At the TASK level, P-on-In defect near the interface of Al2O3 on an In-terminated InP(001) substrate (8.6 Å into the InP from interface 2, the lower cation-terminated (001) face of InP against Al2O3, at a site bonded to 4 P) (remark: one site in one model; the same calculation in HSE06 missed its lab check) shows a +1/0 trap level above the InP valence band edge of 0.80 eV and a 0/-1 trap level above the InP valence band edge of 1.75 eV.